{"compound": "Mo2Co3Cu", "space_group": "R-3m", "method": "r2SCAN", "remark": "doubtful: the cells may be in different spin or electronic states, so their differences needn't come from the stated change", "E_form [eV atom⁻¹]": 0.11}
{"compound": "CuPdSn8", "space_group": "C222", "method": "SevenNet-l3i5 (machine-learned potential)", "E_form [eV atom⁻¹]": -0.12}